{"formula": "otherwise clean Si0.75Ge0.25(001)-2×1, strained to the lattice of Si (−1.0%)", "case": "reaction H* + H* → H2(g) (recombinative desorption) at neighbouring atoms of two dimers in one row (Si-H and Si-H), 2.36 nm² cell", "xc": "RPBE//r2SCAN+rVV10", "remark": "not checked against measurements; one random arrangement of the alloy", "E_rxn to fully separated products [eV]": 1.35, "surface reaction energy excluding product desorption [eV]": 1.39, "product desorption energy [eV]": -0.03}
{"formula": "clean TiN(100) surface", "case": "reaction SiMe2(tBu)(NMe2) → SiMe2(tBu)* + NMe2* (SiMe2(tBu)(NMe2) = (tert-butyl)(dimethylamino)dimethylsilane), in-plane cell area 1.16 nm²", "xc": "r2SCAN+rVV10", "remark": "not checked against measurements", "E(adsorbed products) − E(separated reactants) [eV]": -0.61}
{"formula": "Si(100)-(2×1), with one H on each dimer atom", "case": "etch step (*Si)2SiCl2 + Cl(g) → (*Si)SiCl3 + *Si• (Cl• breaking the Si-Si back bond; once the site has reacted with 1 HCl), 1.18 nm² cell", "xc": "RPBE//r2SCAN+rVV10", "remark": "not checked against measurements; the path was followed in a higher electronic state; without the halogen atom's spin-orbit coupling", "reaction energy from the separated reactants to the product [eV]": -1.59}
{"formula": "CH₂C* -> CH₂* + C* at the Si-terminated tetragonal MoSi₂ (112) surface", "xc": "optB88-vdW//rev-vdW-DF2", "remark": "not checked against measurements; the surface itself rearranges", "energy change of the surface reaction, each species adsorbed on its own [eV]": 0.78}
{"formula": "SiHCl₃* → SiHCl₂* + Cl* step on the Si-terminated IrSi(011) slab (axes b < a < c)", "xc": "optB88-vdW//rev-vdW-DF2", "remark": "not checked against measurements", "energy change of the surface reaction, each species adsorbed on its own [eV]": -1.59}
{"formula": "the reaction CHC* → CH* + C* on Si-terminated MnP-type RhSi(011) (axes b < a < c)", "xc": "optB88-vdW//rev-vdW-DF2", "remark": "not checked against measurements", "energy change of the surface reaction, each species adsorbed on its own [eV]": 1.58}
{"formula": "clean (111) surface of Cu", "case": "reaction SiH2Cl* → SiH2* + Cl* (further dissociation; following SiH2Cl2 → SiH2Cl* + Cl*; the grafted Si is bonded to three Cu of the surface), in-plane supercell area 0.88 nm²", "xc": "RPBE//r2SCAN+rVV10", "remark": "not checked against measurements", "ΔE_rxn [eV]": 0.38}
{"formula": "amorphous Al₂O₃ with 7.2 OH/nm²", "case": "reaction MoCl5 → MoCl4* + Cl* at a full inhibitor layer of methanethiol (bound by MeSH + OH* → CH3S* + H2O; 4.5 per nm²), in-plane cell area 1.11 nm²", "xc": "HSE06-D3(BJ)//r2SCAN+rVV10", "remark": "not checked against measurements; in the adsorbed product the ligand only bridges to the surface; one patch of a glass that a learned potential made; the slab has a lower form", "E(adsorbed products) − E(separated reactants) [eV]": -0.12}
{"formula": "CHCC* → CH* + C2* on Si-terminated TaSi₂(101̄2)", "xc": "optB88-vdW//rev-vdW-DF2", "remark": "not checked against measurements; the surface itself rearranges", "energy change of the surface reaction, each species adsorbed on its own [eV]": 0.38}
{"formula": "splitting of surface-bound SiIN(CH₃)₂ into surface-bound SiN(CH₃)₂ and one iodine adatom on the silicon/titanium-terminated (131) face of C54 TiSi₂ (a-axis shortest, c-axis longest)", "xc": "rev-vdW-DF2", "remark": "not checked against measurements; a bond is so stretched that an adsorbate may be little more than its pieces", "energy change of the surface reaction, each species adsorbed on its own [eV]": -0.38}
{"formula": "amorphous SiO2 with 4.1 OH per nm², carrying the product of O-H* + Ru(C6H6)(chd) → O-Ru(C6H6)(chd·H)*", "case": "reaction Ru(C6H6)(chd·H)* + H2 → RuH(C6H6)* + chd·H2, in-plane cell area 1.45 nm²", "xc": "r2SCAN+rVV10", "remark": "not checked against measurements; one patch of a glass that a learned potential made; the precursor's own reaction is doubtful; the reference surface relaxed to a lower form; the slab has a lower form", "E(adsorbed products) − E(separated reactants) [eV]": 0.42, "reaction energy from the separated reactants to the separated products [eV]": 0.99, "by-product desorption energy [eV]": 0.57}
{"formula": "organosilica glass (SiCOH) with Si:CH3 = 3:2 (model composition Si₂₇C₁₈O₄₅H₅₄)", "case": "reaction Si-O + HBr → Si-Br + H-O of one molecule with one Si-O bond, for a single site chosen for its low-energy product, bond length 1.64 Å, the Si under attack bound to 3 O and 1 C and the departing O to 2 Si at 134° to that bond", "xc": "PBE0-D3(BJ) on r2SCAN+rVV10 geometries", "remark": "the same calculation in r2SCAN+rVV10 missed its lab check on reaction energies; the glass is a bond-switching model", "net reaction energy E_rxn (reference: molecule in vacuum and empty glass matrix, negative values favorable) [eV]": -0.27}
{"formula": "the reaction C2H6* → C2H5* + H* on Si-terminated CoSi2(111)", "xc": "rev-vdW-DF2", "remark": "not checked against measurements", "energy change of the surface reaction, each species adsorbed on its own [eV]": -0.14}
{"formula": "the reaction CH2CO* → CH2C* + O* on Ni(111)", "xc": "r2SCAN+rVV10//rev-vdW-DF2", "remark": "not checked against measurements", "energy change of the surface reaction, each species adsorbed on its own [eV]": -0.48}
{"formula": "reaction of adsorbed N,N'-dimethylacetamidinate with adsorbed CH₃CH₂OH to give adsorbed N,N'-dimethylacetamidine and adsorbed CH₃CH₂O on Ru(0001)", "case": "HMe-amd: N,N'-dimethylacetamidine, Me-amd: N,N'-dimethylacetamidinate", "xc": "optB88-vdW//rev-vdW-DF2", "remark": "not checked against measurements", "energy change of the surface reaction, each species adsorbed on its own [eV]": -0.35}
{"formula": "step in which adsorbed RhCl₃ and adsorbed H react to give adsorbed RhCl₂ and adsorbed HCl on Rh(111)", "xc": "RPBE//rev-vdW-DF2", "remark": "this method puts whole depositions too far uphill", "energy change of the surface reaction, each species adsorbed on its own [eV]": 1.02}